[B3LYP-D4/C-PCM] third transition state in the aqueous cleavage of the Zn-O bond of Zn(OH)(H2O)2-OZn(OH)(H2O)2 (a cluster model of an oxide of In, Ga, Zn or Sn, such as IGZO or ITO) by HF2⁻, 3 further explicit waters, etchant at 1 mol/L, a path on which the metal first binds the new group; at this point: Zn-O forms and Zn-O breaks: distance between the central Zn and the leaving O = 2.541 angstrom, absolute value of the imaginary frequency = 82 cm^-1, interatomic distance r(Zn-O) for the developing bond = 2.276 angstrom, attack angle relative to the bond to the leaving group = 66 °